Simulation summary

r2SCAN+rVV10 gives the neutral Se vacancy in TaPtSe2Te2 (P-3m1) (24-atom cell) a mean density of states in a window of roughly ±0.4 eV centred on EF of 0.460 states/eV per atom.